Relaxed structures from a DFT study of Co (P63/mmc); under a constant hydrostatic tension of 2 GPa, in tension along [0001]

They can include metastable forms, forms that only their symmetry keeps from distorting, and reference structures, such as a clean host or a free molecule. Many lattices were held, and may come from another functional.

The crystal (Co, net moment 3.2 μB), relaxed in PBEsol with its tensile strain held at 1% and its other strains free, under a hydrostatic tension of 2 GPa:
{"group": "P6_3/mmc", "cell": {"a": 2.459, "c": 4.02}, "sites": [["Co", "2c", "1/3", "2/3", 0.25]]}

The crystal (Co, net moment 3.2 μB), relaxed in PBEsol with its tensile strain held at 2.5% and its other strains free, under a hydrostatic tension of 2 GPa:
{"group": "P6_3/mmc", "cell": {"a": 2.452, "c": 4.08}, "sites": [["Co", "2c", "1/3", "2/3", 0.25]]}

The crystal (Co, net moment 3.2 μB), relaxed in PBEsol with its tensile strain held at 5% and its other strains free, under a hydrostatic tension of 2 GPa:
{"group": "P6_3/mmc", "cell": {"a": 2.442, "c": 4.179}, "sites": [["Co", "2c", "1/3", "2/3", 0.25]]}

The crystal (Co, net moment 3.3 μB), relaxed in PBEsol with its tensile strain held at 7.5% and its other strains free, under a hydrostatic tension of 2 GPa:
{"group": "P6_3/mmc", "cell": {"a": 2.433, "c": 4.279}, "sites": [["Co", "2c", "1/3", "2/3", 0.25]]}

The crystal (Co, net moment 3.3 μB), relaxed in PBEsol with its tensile strain held at 10% and its other strains free, under a hydrostatic tension of 2 GPa:
{"group": "P6_3/mmc", "cell": {"a": 2.425, "c": 4.378}, "sites": [["Co", "2c", "1/3", "2/3", 0.25]]}

The crystal (Co, net moment 3.4 μB), relaxed in PBEsol with its tensile strain held at 12.5% and its other strains free, under a hydrostatic tension of 2 GPa:
{"group": "P6_3/mmc", "cell": {"a": 2.418, "c": 4.478}, "sites": [["Co", "2c", "1/3", "2/3", 0.25]]}

The crystal (Co, net moment 3.4 μB), relaxed in PBEsol with its tensile strain held at 15% and its other strains free, under a hydrostatic tension of 2 GPa:
{"group": "P6_3/mmc", "cell": {"a": 2.412, "c": 4.577}, "sites": [["Co", "2c", "1/3", "2/3", 0.25]]}

The crystal (Co, net moment 3.4 μB), relaxed in PBEsol with its tensile strain held at 17.5% and its other strains free, under a hydrostatic tension of 2 GPa:
{"group": "P6_3/mmc", "cell": {"a": 2.406, "c": 4.677}, "sites": [["Co", "2c", "1/3", "2/3", 0.25]]}

The crystal (Co, net moment 3.5 μB), relaxed in PBEsol with its tensile strain held at 20% and its other strains free, under a hydrostatic tension of 2 GPa:
{"group": "P6_3/mmc", "cell": {"a": 2.4, "c": 4.776}, "sites": [["Co", "2c", "1/3", "2/3", 0.25]]}

The crystal (Co, net moment 3.5 μB), relaxed in PBEsol with its tensile strain held at 22.5% and its other strains free, under a hydrostatic tension of 2 GPa:
{"group": "P6_3/mmc", "cell": {"a": 2.394, "c": 4.876}, "sites": [["Co", "2c", "1/3", "2/3", 0.25]]}

The crystal (Co, net moment 3.5 μB), relaxed in PBEsol with its tensile strain held at 27.5% and its other strains free, under a hydrostatic tension of 2 GPa:
{"group": "P6_3/mmc", "cell": {"a": 2.384, "c": 5.075}, "sites": [["Co", "2c", "1/3", "2/3", 0.25]]}

The crystal (Co, net moment 3.5 μB), relaxed in PBEsol with its tensile strain held at 30% and its other strains free, under a hydrostatic tension of 2 GPa:
{"group": "P6_3/mmc", "cell": {"a": 2.381, "c": 5.174}, "sites": [["Co", "2c", "1/3", "2/3", 0.25]]}

The crystal (Co, net moment 3.5 μB), relaxed in PBEsol with its tensile strain held at 32.5% and its other strains free, under a hydrostatic tension of 2 GPa:
{"group": "P6_3/mmc", "cell": {"a": 2.378, "c": 5.274}, "sites": [["Co", "2c", "1/3", "2/3", 0.25]]}

The crystal (Co, net moment 3.5 μB), relaxed in PBEsol with its tensile strain held at 25% and its other strains free, under a hydrostatic tension of 2 GPa:
{"group": "P6_3/mmc", "cell": {"a": 2.389, "c": 4.975}, "sites": [["Co", "2c", "1/3", "2/3", 0.25]]}

The crystal (Co, net moment 3.5 μB), relaxed in r2SCAN with its tensile strain held at 1% and its other strains free, under a hydrostatic tension of 2 GPa:
{"group": "P6_3/mmc", "cell": {"a": 2.471, "c": 4.068}, "sites": [["Co", "2c", "1/3", "2/3", 0.25]]}

The crystal (Co, net moment 3.6 μB), relaxed in r2SCAN with its tensile strain held at 2.5% and its other strains free, under a hydrostatic tension of 2 GPa:
{"group": "P6_3/mmc", "cell": {"a": 2.464, "c": 4.128}, "sites": [["Co", "2c", "1/3", "2/3", 0.25]]}

The crystal (Co, net moment 3.6 μB), relaxed in r2SCAN with its tensile strain held at 5% and its other strains free, under a hydrostatic tension of 2 GPa:
{"group": "P6_3/mmc", "cell": {"a": 2.453, "c": 4.229}, "sites": [["Co", "2c", "1/3", "2/3", 0.25]]}

The crystal (Co, net moment 3.7 μB), relaxed in r2SCAN with its tensile strain held at 7.5% and its other strains free, under a hydrostatic tension of 2 GPa:
{"group": "P6_3/mmc", "cell": {"a": 2.446, "c": 4.329}, "sites": [["Co", "2c", "1/3", "2/3", 0.25]]}

The crystal (Co, net moment 3.7 μB), relaxed in r2SCAN with its tensile strain held at 10% and its other strains free, under a hydrostatic tension of 2 GPa:
{"group": "P6_3/mmc", "cell": {"a": 2.439, "c": 4.43}, "sites": [["Co", "2c", "1/3", "2/3", 0.25]]}

The crystal (Co, net moment 3.8 μB), relaxed in r2SCAN with its tensile strain held at 12.5% and its other strains free, under a hydrostatic tension of 2 GPa:
{"group": "P6_3/mmc", "cell": {"a": 2.432, "c": 4.531}, "sites": [["Co", "2c", "1/3", "2/3", 0.25]]}

The crystal (Co, net moment 3.8 μB), relaxed in r2SCAN with its tensile strain held at 15% and its other strains free, under a hydrostatic tension of 2 GPa:
{"group": "P6_3/mmc", "cell": {"a": 2.427, "c": 4.631}, "sites": [["Co", "2c", "1/3", "2/3", 0.25]]}

The crystal (Co, net moment 3.9 μB), relaxed in r2SCAN with its tensile strain held at 17.5% and its other strains free, under a hydrostatic tension of 2 GPa:
{"group": "P6_3/mmc", "cell": {"a": 2.423, "c": 4.732}, "sites": [["Co", "2c", "1/3", "2/3", 0.25]]}

The crystal (Co, net moment 3.9 μB), relaxed in r2SCAN with its tensile strain held at 20% and its other strains free, under a hydrostatic tension of 2 GPa:
{"group": "P6_3/mmc", "cell": {"a": 2.42, "c": 4.833}, "sites": [["Co", "2c", "1/3", "2/3", 0.25]]}

The crystal (Co, net moment 3.9 μB), relaxed in r2SCAN with its tensile strain held at 22.5% and its other strains free, under a hydrostatic tension of 2 GPa:
{"group": "P6_3/mmc", "cell": {"a": 2.417, "c": 4.933}, "sites": [["Co", "2c", "1/3", "2/3", 0.25]]}

The crystal (Co, net moment 3.9 μB), relaxed in r2SCAN with its tensile strain held at 25% and its other strains free, under a hydrostatic tension of 2 GPa:
{"group": "P6_3/mmc", "cell": {"a": 2.414, "c": 5.034}, "sites": [["Co", "2c", "1/3", "2/3", 0.25]]}

The crystal (Co, net moment 3.9 μB), relaxed in r2SCAN with its tensile strain held at 27.5% and its other strains free, under a hydrostatic tension of 2 GPa:
{"group": "P6_3/mmc", "cell": {"a": 2.411, "c": 5.135}, "sites": [["Co", "2c", "1/3", "2/3", 0.25]]}

The crystal (Co, net moment 3.9 μB), relaxed in r2SCAN with its tensile strain held at 32.5% and its other strains free, under a hydrostatic tension of 2 GPa:
{"group": "P6_3/mmc", "cell": {"a": 2.406, "c": 5.336}, "sites": [["Co", "2c", "1/3", "2/3", 0.25]]}

The crystal (Co, net moment 3.9 μB), relaxed in r2SCAN with its tensile strain held at 35% and its other strains free, under a hydrostatic tension of 2 GPa:
{"group": "P6_3/mmc", "cell": {"a": 2.405, "c": 5.437}, "sites": [["Co", "2c", "1/3", "2/3", 0.25]]}

The crystal (Co, net moment 3.9 μB), relaxed in r2SCAN with its tensile strain held at 37.5% and its other strains free, under a hydrostatic tension of 2 GPa:
{"group": "P6_3/mmc", "cell": {"a": 2.403, "c": 5.538}, "sites": [["Co", "2c", "1/3", "2/3", 0.25]]}

The crystal (Co, net moment 3.9 μB), relaxed in r2SCAN with its tensile strain held at 30% and its other strains free, under a hydrostatic tension of 2 GPa:
{"group": "P6_3/mmc", "cell": {"a": 2.408, "c": 5.235}, "sites": [["Co", "2c", "1/3", "2/3", 0.25]]}

The crystal (Co, net moment 3.3 μB), relaxed in RPBE with its tensile strain held at 1% and its other strains free, under a hydrostatic tension of 2 GPa:
{"group": "P6_3/mmc", "cell": {"a": 2.52, "c": 4.127}, "sites": [["Co", "2c", "1/3", "2/3", 0.25]]}

The crystal (Co, net moment 3.3 μB), relaxed in RPBE with its tensile strain held at 2.5% and its other strains free, under a hydrostatic tension of 2 GPa:
{"group": "P6_3/mmc", "cell": {"a": 2.513, "c": 4.188}, "sites": [["Co", "2c", "1/3", "2/3", 0.25]]}

The crystal (Co, net moment 3.4 μB), relaxed in RPBE with its tensile strain held at 5% and its other strains free, under a hydrostatic tension of 2 GPa:
{"group": "P6_3/mmc", "cell": {"a": 2.503, "c": 4.29}, "sites": [["Co", "2c", "1/3", "2/3", 0.25]]}

The crystal (Co, net moment 3.4 μB), relaxed in RPBE with its tensile strain held at 7.5% and its other strains free, under a hydrostatic tension of 2 GPa:
{"group": "P6_3/mmc", "cell": {"a": 2.494, "c": 4.392}, "sites": [["Co", "2c", "1/3", "2/3", 0.25]]}

The crystal (Co, net moment 3.5 μB), relaxed in RPBE with its tensile strain held at 10% and its other strains free, under a hydrostatic tension of 2 GPa:
{"group": "P6_3/mmc", "cell": {"a": 2.487, "c": 4.495}, "sites": [["Co", "2c", "1/3", "2/3", 0.25]]}

The crystal (Co, net moment 3.5 μB), relaxed in RPBE with its tensile strain held at 12.5% and its other strains free, under a hydrostatic tension of 2 GPa:
{"group": "P6_3/mmc", "cell": {"a": 2.48, "c": 4.597}, "sites": [["Co", "2c", "1/3", "2/3", 0.25]]}

The crystal (Co, net moment 3.5 μB), relaxed in RPBE with its tensile strain held at 15% and its other strains free, under a hydrostatic tension of 2 GPa:
{"group": "P6_3/mmc", "cell": {"a": 2.474, "c": 4.699}, "sites": [["Co", "2c", "1/3", "2/3", 0.25]]}

The crystal (Co, net moment 3.5 μB), relaxed in RPBE with its tensile strain held at 17.5% and its other strains free, under a hydrostatic tension of 2 GPa:
{"group": "P6_3/mmc", "cell": {"a": 2.468, "c": 4.801}, "sites": [["Co", "2c", "1/3", "2/3", 0.25]]}

The crystal (Co, net moment 3.6 μB), relaxed in RPBE with its tensile strain held at 20% and its other strains free, under a hydrostatic tension of 2 GPa:
{"group": "P6_3/mmc", "cell": {"a": 2.463, "c": 4.903}, "sites": [["Co", "2c", "1/3", "2/3", 0.25]]}

The crystal (Co, net moment 3.6 μB), relaxed in RPBE with its tensile strain held at 22.5% and its other strains free, under a hydrostatic tension of 2 GPa:
{"group": "P6_3/mmc", "cell": {"a": 2.458, "c": 5.005}, "sites": [["Co", "2c", "1/3", "2/3", 0.25]]}

The crystal (Co, net moment 3.6 μB), relaxed in RPBE with its tensile strain held at 27.5% and its other strains free, under a hydrostatic tension of 2 GPa:
{"group": "P6_3/mmc", "cell": {"a": 2.449, "c": 5.21}, "sites": [["Co", "2c", "1/3", "2/3", 0.25]]}

The crystal (Co, net moment 3.6 μB), relaxed in RPBE with its tensile strain held at 30% and its other strains free, under a hydrostatic tension of 2 GPa:
{"group": "P6_3/mmc", "cell": {"a": 2.446, "c": 5.312}, "sites": [["Co", "2c", "1/3", "2/3", 0.25]]}

The crystal (Co, net moment 3.7 μB), relaxed in RPBE with its tensile strain held at 32.5% and its other strains free, under a hydrostatic tension of 2 GPa:
{"group": "P6_3/mmc", "cell": {"a": 2.443, "c": 5.414}, "sites": [["Co", "2c", "1/3", "2/3", 0.25]]}

The crystal (Co, net moment 3.6 μB), relaxed in RPBE with its tensile strain held at 25% and its other strains free, under a hydrostatic tension of 2 GPa:
{"group": "P6_3/mmc", "cell": {"a": 2.453, "c": 5.108}, "sites": [["Co", "2c", "1/3", "2/3", 0.25]]}
